First-principles data

crystal  symmetry  case  functional  remark  result
D022 NbAl3  I4/mmm  Pb substituting for Al (site 2 of 2), 1 in 27  r2SCAN meta-GGA  doubtful: the average over energy may be far from the value at the Fermi level itself, and can even change the other way  density of states within about 0.4 eV of the Fermi level 0.134 states/eV per atom
SnSSe  P3m1, #156  nanosheet, 4L  PBE+D3  -  cleavage energy 0.3 J/m2
TiSiC₂  P3m1, #156  neutral Ti self-interstitial (Tiᵢ), 36-atom supercell, elemental reference states  DFT (PBE)  doubtful: it includes the strain energy of another functional's geometry  formation energy 2.5 eV
YAl₄GaN₆  C2, #5  -  DFT (PBE)  -  calculated band gap 2.9 eV
Sn₂SeTe  R-3m, #166  (11-20) facet, 4.3 Å thick layer  DFT (PBE)  -  ionization energy 4.8 eV
In2PO5  P-1  F substituting for O (site 3 of 5), 1 in 20  SevenNet-l3i5 (machine-learned potential)  -  substitution energy 0.0 eV
CoNi  R-3m  (10-10) surface, 5.6 Å film  AM05  -  net magnetic moment 1.2 μB/atom
vanadium dioxide(R)  -  -  r2SCAN meta-GGA  doubtful  density of states within about 0.2 eV of the Fermi level 0.826 states/eV per atom